Task: estimate the r²SCAN+rVV10 result for the reaction HfCl3* → HfCl2* + Cl* (further dissociation; following HfCl4 → HfCl3* + Cl*; the grafted Hf is bonded to two O of the surface) on bare m-HfO2(-111) (A = 1.31 nm² per surface cell).
Answer: d(Cl-Hf) of the new bond, product 2.78 angstrom